DFT results

According to ωB97X-D3(BJ), gaseous Si2Cl6⁻ (doublet, anion of: hexachlorodisilane (HCDS)) has a largest Cl-Si-Si angle (at the central atom) of 143 degrees.
According to r2SCAN-D4//PBE0-D3(BJ), the gas-phase reaction InMe2(NHiPr) → InMe2(NH2) + propene (remark: not checked against measurements) has a reaction enthalpy at 298 K of 66.7 kJ/mol.
At the r2SCAN level, a Ga atom (neighbours O at 1.90, 1.93, 1.94, 1.98 and 1.98 Å; H at 2.11 Å; nearest metal Ga at 2.98 Å; 2.11 Å from the defect) at interstitial H (charge 0; as H on metal; nearest metals Zn at 1.7 Å, Ga at 2.1 Å, Ga at 2.6 Å, In at 2.9 Å and In at 3.3 Å) in a-InGaZnO4 (cooling rate 3 K/ps) (remark: a learned potential made the glass; the structure isn't a minimum in HSE06; this method's Ga and In couplings were 30 to 70% too small in two measured radicals; the isotropic part lacks core polarization; this form is never the stable one in HSE06) shows an isotropic ⁶⁹Ga hyperfine coupling of -73.1 MHz, a principal ⁶⁹Ga hyperfine value (smallest in size) of -62.3 MHz, a principal ⁶⁹Ga hyperfine value (middle in size) of -78.1 MHz and a principal ⁶⁹Ga hyperfine value (largest in size) of -78.7 MHz.
At the r2SCAN+rVV10 level, the etch step (*O)2SiF2 + F(g) → (*O)SiF3 + *O• (F• breaking the Si-O back bond, from the Si side) on amorphous SiO2 with 4.1 F per nm² (at a site where one Si atom starts bonded to F at 1.56, F at 1.58, O at 1.60, O at 1.61 Å, 1.45 nm² cell) (remark: one patch of a glass that a learned potential made; one site of one small amorphous model; the surface is metastable, as it has a lower form) shows a zero-point correction to the adsorption energy before reaction of 0.01 eV and a zero-point correction to the reaction energy (from the separated reactants to the product) of 0.02 eV.
At the r2SCAN+rVV10 level, a free-standing (0001) film of 2 cation layers cut from hexagonal (P-3m1) La2O3 (indexing cell: 3.9 × 3.9 × 6.1 Å, adsorbates: none) (remark: not checked against measurements) shows a mean cation Bader charge in cation layer 1 (counted from the surface, mean of both faces) of 2.08 e.
At the RPBE//rev-vdW-DF2 level, CH2NH_ads → CHNH_ads + H_ads on silicon-terminated Mo5Si3(110) (remark: not checked against measurements) shows a reaction energy (each species adsorbed separately) of 0.22 eV.
At the r2SCAN ΔSCF on HSE06 geometries level, a Si atom (bonded to 3 Si at 2.37 to 2.42 Å; 0.0 Å from the defect's centre; 0.2 Å into the Si from the interface) at a Si dangling bond (backed by three Si) (charge -1; 0.2 Å into the Si from the interface) in a stack of HfSiO4/Si(001) (remark: atoms' shifts narrowly missed their lab check; one small model of the interface; the frozen core made Si's shifts 12% too large in test molecules) shows a core-level Si 2p binding-energy shift (relative to the mean line inside the Si without the defect) of -1.42 eV.
According to HSE06, oxygen vacancy (V_O) in amorphous gallium zinc oxide with Ga:Zn = 5:1 (structure 6, 174 atoms per cell, E_F = E_C, μ = ½E(O2)) (remark: a learned potential made the glass; not checked against measurements) has a lowest formation energy plus long-range migration barrier (charge +2) of 5.42 eV.
At the rev-vdW-DF2//r2SCAN+rVV10 level, the ligand transfer F* + AlCl(CH3)2 → Cl* + AlF(CH3)2, which hands Cl to a top Al atom (originally bonded to 3 O and 3 F; already with 2 Cl in place of as many F) on surface-fluorinated α-Al2O3(0001), 15.3 F nm⁻² (periodic surface cell, 1.37 nm² in area) (remark: not checked against measurements) shows an adsorption energy before reaction (negative if bound) of -0.36 eV.
According to r2SCAN+rVV10, WCl6 on 2×1-reconstructed Si0.5Ge0.5(100) with both atoms of each dimer capped by one H (non-dissociative adsorption, θ = 0.82 nm⁻²) (remark: the gap nearly closes, so it's sensitive to the cell and method; one random arrangement of the alloy) has a shortest nonbonded distance from adsorbate Cl to surface Ge of 3.29 Å and a largest change in W-Cl bond length on adsorption of 0.023 Å.
At the rev-vdW-DF2 level, the band of the rock of SiH2 bonded to two Si (mixed with the wag of H bonded to two Si; motion of the slab's own bonds; one mode per cell) at the reacting site after the step Si2H6(g) → Si2H5* + H* (at the two atoms of one dimer (bare Si and bare Si)) on clean Si(001)-(2×1) surface (computational cell 2.4 nm² in area) (remark: not checked against measurements; the product may have lower forms) shows an infrared intensity (per cell, field normal to the surface) of 1.8 km/mol.
According to r2SCAN + T-matrix and Boltzmann transport, Li_i in B1 MgO (charge state +1, free-carrier scattering neglected, defect concentration 1 × 10²⁰ cm⁻³, T = 300 K, RTA) (remark: this method missed its lab check on dopants that give free carriers; the defect's scattering is probably a little low) has a phonon frequency (below which 50% of the heat is carried) of 5.6 THz and a phonon mean free path (below which 50% of the heat is carried) of 38 nm.
At the PBEsol + non-self-consistent spin-orbit coupling on rescaled r2SCAN geometries level, a suspended 1.18 nm diameter [0001]-oriented nanowire of MoP [P-6m2, No. 187] (modeled as a periodic Mo12P12 cell of 24 atoms) shows a density of states at the Fermi level of 0.700 states/(eV atom).
At the optB88-vdW//rev-vdW-DF2 level, an adlayer of dmbd on Ru/Si-terminated CsCl-type RuSi(110) (1.7 nm² cell, dmbd: 2,3-dimethylbutadiene) (remark: not checked against measurements) shows a mean adsorption energy per adsorbate (negative if bound) (0.6 per nm²) of -1.42 eV, a mean adsorption energy per adsorbate (negative if bound) (1.2 per nm²) of -1.36 eV, a mean adsorption energy per adsorbate (negative if bound) (1.8 per nm²) of -1.19 eV and a mean adsorption energy per adsorbate (negative if bound) (2.4 per nm²) of -1.08 eV.
At the r2SCAN ΔSCF on r2SCAN+rVV10 geometries level, a C atom (bonded to H and 2 C; one of 2 alike) of intact adsorbed thiophene on Mo(110) with half a monolayer of O adsorbed at three-fold hollows in a (2×1) pattern (adsorbed at an areal density of 0.89/nm²) (remark: not checked against measurements) shows a core-level C 1s binding-energy shift (relative to C bonded to H and 2 C in gaseous thiophene, after adding the adsorbate-free surface's work function) of -0.86 eV, an initial-state part of the C 1s shift (relative to C bonded to H and 2 C in gaseous thiophene, after adding the adsorbate-free surface's work function) of 1.30 eV and a final-state (screening) part of the C 1s shift (relative to C bonded to H and 2 C in gaseous thiophene, after adding the adsorbate-free surface's work function) of -2.16 eV.
According to rev-vdW-DF2, CO on Ru(10-11) (remark: this method missed its lab check) has an adsorption energy (negative if bound) of -2.19 eV and a formation energy (against CH4(g), H2O(g) and H2(g)) of 0.56 eV.